Computed values

Task: estimate the DFT (r2SCAN) result for the (001) surface of PdSe (P42/m) (ending in 2 Se over 3 Pd and, on the other side, ending in Pd over 2 Se).
Answer: average surface energy 0.94 J/m² and mean tensile surface stress τ (in-plane average) 0.4 N/m

Q: What does DFT (r2SCAN) give for the (001) surface of Sc2MgPd4Al (P4/mmm) (ending in 2 Pd over ScAl and, on the other side, ending in ScMg over 2 Pd)?
A: The average surface energy is 1.66 J/m² and the mean tensile surface stress τ (in-plane average) is 1.7 N/m.

Task: estimate the DFT (r2SCAN) result for the (111) surface plane of SmPt₄In intermetallic (F4̄3m, No. 216) (terminated by half a plane of In over Pt and, on the other side, terminated by half a plane of In over 3 Pt).
Answer: average surface energy 1.39 J/m² and mean tensile surface stress τ (in-plane average) 1.7 N/m

Q: What does DFT (r2SCAN) give for the (100) surface plane of Cr3Si-type Nb₃Rh (terminated by Nb over Nb₂Rh and, on the other side, terminated by Nb₂Rh over Nb)?
A: The average surface energy is 2.65 J/m² and the mean tensile surface stress τ (in-plane average) is 3.2 N/m.